DFT results

According to r²SCAN+rVV10, Mg<sub>4</sub>RbSb<sub>2</sub>As in P4/mmm has a volume of 28.8 Å3/atom.

According to r²SCAN+rVV10, K<sub>6</sub>BrCl<sub>5</sub> in C2/m has a volume of 31.1 Å3/atom.